{"compound": "TiSi₂", "space_group": "Cmcm, No. 63", "system": "W solute, rich limits set by the pure elements or spontaneous vacancies, ignoring other compounds", "method": "r2SCAN", "remark": "not checked against measurements", "Q_int (equilibrium, Ti-rich, from the most stable site) [eV]": 5.45, "Q_int (equilibrium, Si-rich, from the most stable site) [eV]": 6.26}
{"compound": "MoSi2", "space_group": "I4/mmm", "system": "dissolved Re, rich limits set by the pure elements or spontaneous vacancies, ignoring other compounds", "method": "optB86b-vdW on r2SCAN geometries", "remark": "not checked against measurements; may not be converged with the cell's size; this route is in doubt", "Q_int (equilibrium, Mo-rich, from the most stable site) [eV]": 8.11, "Q_int (equilibrium, Si-rich, from the most stable site) [eV]": 9.49}
{"compound": "Mo₂C", "space_group": "Pbcn, No. 60", "system": "Li solute, rich limits set by the pure elements or spontaneous vacancies, ignoring other compounds", "method": "RPBE on r2SCAN geometries", "remark": "not checked against measurements", "Q_int (equilibrium, Mo-rich, from the most stable site) [eV]": 3.74, "Q_int (equilibrium, C-rich, from the most stable site) [eV]": 4.01}
{"compound": "TaSi₂", "space_group": "P6₂22, No. 180", "system": "Pd solute, rich limits set by the pure elements or spontaneous vacancies, ignoring other compounds", "method": "RPBE on r2SCAN geometries", "remark": "not checked against measurements", "Q_int (equilibrium, Ta-rich, from the most stable site) [eV]": 4.39, "Q_int (equilibrium, Si-rich, from the most stable site) [eV]": 3.79}
{"compound": "Ni₂Si", "space_group": "Pnma, No. 62", "system": "Ag solute, rich limits set by the pure elements or spontaneous vacancies, ignoring other compounds", "method": "PBEsol on r2SCAN geometries", "remark": "not checked against measurements; the whole cell distorts, so it may depend on the cell's size; this route is in doubt", "Q_int (equilibrium, Ni-rich, from the most stable site) [eV]": 5.44, "Q_int (equilibrium, Si-rich, from the most stable site) [eV]": 5.15}
{"compound": "HfB2", "space_group": "P6/mmm", "system": "dissolved Ti, rich limits set by the pure elements or spontaneous vacancies, ignoring other compounds", "method": "RPBE on r2SCAN geometries", "remark": "not checked against measurements; may not be converged with the cell's size; this route is in doubt", "Q_int (equilibrium, Hf-rich, from the most stable site) [eV]": 12.80, "Q_int (equilibrium, B-rich, from the most stable site) [eV]": 15.74}
{"compound": "HfN", "space_group": "Fm-3m", "system": "dissolved Pd, rich limits set by the pure elements or spontaneous vacancies, ignoring other compounds", "method": "optB86b-vdW on r2SCAN geometries", "remark": "not checked against measurements", "Q_int (equilibrium, Hf-rich, from the most stable site) [eV]": 6.78, "Q_int (equilibrium, N-rich, from the most stable site) [eV]": 7.83}
{"compound": "TaC", "space_group": "Fm-3m", "system": "dissolved Rh, rich limits set by the pure elements or spontaneous vacancies, ignoring other compounds", "method": "PBEsol on r2SCAN geometries", "remark": "not checked against measurements", "Q_int (equilibrium, Ta-rich, from the most stable site) [eV]": 7.13, "Q_int (equilibrium, C-rich, from the most stable site) [eV]": 7.56}
{"compound": "MoP", "space_group": "P6̄m2, No. 187", "system": "Mn solute, rich limits set by the pure elements or spontaneous vacancies, ignoring other compounds", "method": "optB86b-vdW on r2SCAN geometries", "remark": "not checked against measurements", "Q_int (equilibrium, Mo-rich, from the most stable site) [eV]": 4.07, "Q_int (equilibrium, P-rich, from the most stable site) [eV]": 5.45}
{"compound": "W₂C", "space_group": "P3̄1m, No. 162", "system": "Be solute, rich limits set by the pure elements or spontaneous vacancies, ignoring other compounds", "method": "optB86b-vdW on r2SCAN geometries", "remark": "not checked against measurements", "Q_int (equilibrium, W-rich, from the most stable site) [eV]": 2.85, "Q_int (equilibrium, C-rich, from the most stable site) [eV]": 2.93}
{"compound": "WN", "space_group": "Pm3̄m, No. 221", "system": "Os solute, rich limits set by the pure elements or spontaneous vacancies, ignoring other compounds", "method": "r2SCAN", "remark": "not checked against measurements; a lower, disordered structure isn't counted; a lower resting form isn't counted; this route is in doubt", "Q_int (equilibrium, W-rich, from the most stable site) [eV]": 5.75, "Q_int (equilibrium, N-rich, from the most stable site) [eV]": 6.71}
{"compound": "MoN", "space_group": "Pnma, No. 62", "system": "Na solute, rich limits set by the pure elements or spontaneous vacancies, ignoring other compounds", "method": "RPBE on r2SCAN geometries", "remark": "not checked against measurements; the perfect host can distort, which makes this less sure; this route is in doubt", "Q_int (equilibrium, Mo-rich, from the most stable site) [eV]": 8.97, "Q_int (equilibrium, N-rich, from the most stable site) [eV]": 9.41}
{"compound": "RhSi", "space_group": "Pnma, No. 62", "system": "Nb solute, rich limits set by the pure elements or spontaneous vacancies, ignoring other compounds", "method": "PBEsol on r2SCAN geometries", "remark": "not checked against measurements", "Q_int (equilibrium, Rh-rich, from the most stable site) [eV]": 4.28, "Q_int (equilibrium, Si-rich, from the most stable site) [eV]": 4.97}
{"compound": "ZrSi2", "space_group": "Cmcm", "system": "dissolved Be, rich limits set by the pure elements or spontaneous vacancies, ignoring other compounds", "method": "r2SCAN", "remark": "not checked against measurements", "Q_int (equilibrium, Zr-rich, from the most stable site) [eV]": 3.99, "Q_int (equilibrium, Si-rich, from the most stable site) [eV]": 3.19}